First-principles data

Q: What does HSE06@PBE give for a (100)-oriented orthorhombic Cd2SSe surface (Pmn21, orthorhombic) (film 4.2 angstroms in thickness)?
A: The CBM depth below vacuum is 3.41 eV.

Q: What does GGA-PBEsol give for a (100)-oriented polar orthorhombic zirconium dioxide surface (film 5.3 angstroms in thickness)?
A: The CBM depth below vacuum is 3.60 eV.
Experiment gives ZrO2 (phase not stated) an electron affinity of 2.4 eV.

Q: What does PBE+D3(BJ) give for a nanosheet of 3R-molybdenum disulphide (R3m, rhombohedral) (N = 2 layers) (remark: doubtful)?
A: The CBM depth below vacuum is 4.11 eV.
In the lab, MoS2 (P63/mmc) shows an electron affinity of 4 eV.

Q: What does GGA-PBEsol give for a (001)-oriented rutile hafnia surface (film 8.0 angstroms in thickness)?
A: The CBM depth below vacuum is 1.99 eV.
Measurements on HfO2 (phase not stated) find an electron affinity of 2.7 eV.

Task: estimate the PBE+D3(BJ) result for a nanosheet of rhombohedral thallium(I) oxide (R-3m, rhombohedral) (number of layers: 1).
Answer: CBM depth below vacuum 3.81 eV

Q: What does WC give for a (001)-oriented rock-salt strontium oxide surface (film 15.6 angstroms in thickness)?
A: The CBM depth below vacuum is 1.07 eV.
When SrO (Fm-3m) is measured, the electron affinity is 1 eV.

Task: estimate the HSE06@PBE result for the (110) surface of stishovite (SiO2) (P42/mnm) (11.9 Å film).
Answer: CBM depth below vacuum 3.36 eV
Experiment gives SiO2 (phase not stated) an electron affinity of 0.9 eV.

Task: estimate the LAK result for a (10-10)-oriented aluminum nitride surface (film 10.8 angstroms in thickness).
Answer: CBM depth below vacuum 2.75 eV
In experiments on AlN (P63mc), the electron affinity is 1.9 eV.